{"compound": "N4ThTi2", "space_group": "R-3m", "method": "DFT-r2SCAN", "theoretical density [g cm⁻³]": 6.76, "E_compound − E_competing phases [meV per atom]": 77, "atomization energy per atom [eV atom⁻¹]": 6.60}
{"compound": "Br7FeSe", "space_group": "Pc", "method": "r²SCAN+rVV10", "theoretical density [g cm⁻³]": 3.84, "E_compound − E_competing phases [meV per atom]": 1, "atomization energy per atom [eV atom⁻¹]": 2.39}
{"compound": "BaO6Pa2", "space_group": "R-3m", "method": "DFT-r2SCAN", "theoretical density [g cm⁻³]": 8.58, "atomization energy per atom [eV atom⁻¹]": 7.23}
{"compound": "AuBiNa2", "space_group": "Cmcm", "method": "DFT-r2SCAN", "theoretical density [g cm⁻³]": 7.01, "E_compound − E_competing phases [meV per atom]": -34, "atomization energy per atom [eV atom⁻¹]": 2.42}